Calculations on Ba2CoTaSe6 [C2/m, No. 12] with r2SCAN+rVV10 yield an E_f of -1.4 eV/atom.

With r2SCAN+rVV10, we obtain for YInCl4 [P2/c] an E_f of -2.1 eV/atom.

With r2SCAN+rVV10, we obtain for Bi25O24Cl27 [P1] (no spin) an E_f of -1.5 eV/atom.

With r2SCAN meta-GGA, we obtain for Rb2PtAu2 [Cmcm, No. 63] an E_f of -0.2 eV/atom.

With HSEsol, we obtain for InBr [Cmcm, No. 63] an E_f of -0.7 eV/atom. As measured, it has a formation enthalpy of -175.3 kJ/mol (298.15 K).

With r2SCAN meta-GGA, we obtain for Li3Mg2Ti2B2 [P-6m2, No. 187] an E_f of -0.4 eV/atom.

With r2SCAN meta-GGA, we obtain for KNbWO6 [Ima2] an E_f of -2.6 eV/atom.

Calculations on Ca3La3Sb4 [Amm2, No. 38] with r2SCAN meta-GGA yield an E_f of -1.2 eV/atom.

With DFT (PBE), we obtain for PtUTe [Imm2, No. 44] an E_f of -0.4 eV/atom.

Calculations on cubic BaF2 [Fm-3m, No. 225] with HSE06 hybrid DFT yield an E_f of -4.0 eV/atom. Experimentally, it has a formation enthalpy of -1197 kJ/mol.

With r2SCAN meta-GGA, we obtain for ThSe2S [Pnma, No. 62] an E_f of -1.7 eV/atom.

Calculations on Fe2VBr6 [P2/m] with r2SCAN+rVV10 yield an E_f of -0.9 eV/atom.